First-principles data

Crystal & Symmetry & Case & Theory & Result & experiment \\
\hline
orthorhombic LaTa$_5$O$_{14}$ & No. 51 & - & DFT-r2SCAN & density 8.67 g/cm³; energy above competing phases 9 meV/atom; cohesive energy 7.41 eV/atom & - \\
KInSb & P-3m1 & - & r2SCAN+rVV10 & density 4.24 g/cm³; cohesive energy 2.45 eV/atom; states at Fermi level 0.018 per eV per atom & - \\
hexagonal HfW$_2$C$_3$ & No. 194 & - & DFT-r2SCAN & density 14.75 g/cm³; energy above competing phases 41 meV/atom; cohesive energy 7.96 eV/atom; states at Fermi level 0.09 per eV per atom & - \\
Cu2ZnSiS4 & P21/m & - & r2SCAN+rVV10 & density 3.95 g/cm³; energy above competing phases 64 meV/atom; cohesive energy 4.00 eV/atom & Cu2ZnSiS4 (wurtz-stannite, Pmn21): density 3.968 g/cm³ (300 K, X-ray) \\
monoclinic Ra$_5$Hg$_3$Sb & No. 14 & - & r2SCAN+D4 & density 7.77 g/cm³; energy above competing phases 60 meV/atom; states at Fermi level 0.81 per eV per atom & - \\
monoclinic Cs$_2$BeTi$_3$O$_8$ & No. 4 & - & DFT-r2SCAN & density 3.56 g/cm³; energy above competing phases 50 meV/atom; cohesive energy 5.96 eV/atom & - \\
monoclinic Zr$_4$Ti$_5$N$_{10}$ & No. 12 & treated as non-magnetic & DFT-r2SCAN & density 5.90 g/cm³; cohesive energy 6.79 eV/atom; states at Fermi level 0.337 per eV per atom & - \\
cubic PtSnGe & No. 216 & - & DFT-r2SCAN & density 10.43 g/cm³; energy above competing phases 81 meV/atom; cohesive energy 4.60 eV/atom; states at Fermi level 0.33 per eV per atom & - \\
tetragonal CsTb$_7$Ni$_4$Cu$_{12}$Si$_{14}$Sb$_2$ & No. 99 & - & DFT-r2SCAN & density 7.09 g/cm³; energy above competing phases 15 meV/atom; states at Fermi level 0.29 per eV per atom & - \\
tetragonal CsNbN$_2$ & No. 122 & - & r2SCAN+rVV10 & density 5.06 g/cm³; cohesive energy 5.34 eV/atom & - \\
trigonal NaZr$_2$NS$_2$ & No. 164 & - & DFT-r2SCAN & density 4.70 g/cm³; energy above competing phases 21 meV/atom; cohesive energy 5.66 eV/atom; states at Fermi level 0.13 per eV per atom & - \\
tetragonal CoVO$_4$ & No. 109 & - & r2SCAN+U & density 5.22 g/cm³; energy above competing phases 75 meV/atom & - \\